A (100)-oriented surface of YZrAs (P4/nmm) (10.2 Å film) was studied in MS0, where its WF equals 3.6 eV.

A (100)-oriented surface of AgAl3 (Pmmn) (5.8 Å film) was studied in r2SCAN (remark: doubtful), where its WF equals 4.2 eV.

Within rev-vdW-DF2, a (001)-oriented surface of V4Al5 (I4/mmm) (7.1 Å film) is found to have a WF of 4.6 eV.

The (101) surface of Sc4ZrRh5 (P4/mmm) (12.4 Å film) was studied in HSE03, where its WF equals 3.4 eV.

A (001)-oriented surface of CoSe2 (Fd-3m) (4.8 Å film) was studied in v2-sregTM, where its WF equals 5.0 eV.

Within HISS, a sheet of RuTlOCl4 is found to have a WF of 7.3 eV.

A (001)-oriented surface of TiVSn (I4/mmm) (14.3 Å film) was studied in LDA, where its WF equals 4.0 eV.

A (110)-oriented surface of Ni4Si (I4/m) (15.3 Å film) was studied in mBEEF, where its WF equals 4.4 eV.